Task: estimate the DFT (r2SCAN) result for Ti3SnO8 (C2/m, monoclinic).
Answer: ⟨dNN⟩ (Ti site, 6-fold coordination) 1.969 angstrom

Task: estimate the PBE+D3(BJ) result for In4Se3S (P3m1) (remark: doubtful).
Answer: theoretical density 5.351 g/cm3 and length of lattice vector c 16.41 angstrom